First-principles data

According to r2SCAN, Mn7As2P2 [Amm2] has a volume per atom of 14 Å^3/atom. According to HSE06, a neutral nitrogen-site vacancy (site 2 of 7) in In8N7As [Pm] (32-atom simulation cell, with respect to the elemental phases) (remark: doubtful: it includes the strain energy of another functional's geometry) has a ΔEf of 1.8 eV. According to r2SCAN, K substituting for Ba (12-fold site) in Ba8Sr6Ir [R-3] (1 in 16) has an energy of substitution of 0.2 eV. According to r2SCAN, a vanadium-on-tantalum substitution (site 1 of 2) in tantalum tungsten molybdenum sulfide Ta2WMoS8 [P3m1] (1/6 substitution) (remark: doubtful: the run may have ended in a false, metastable or unconverged electronic or spin state) has a DOS within ~0.4 eV of EF of 0.209 states/eV per atom, a spin polarization near the Fermi level of -0.83 % and a net spin magnetisation per cell of 1.664 μ_B.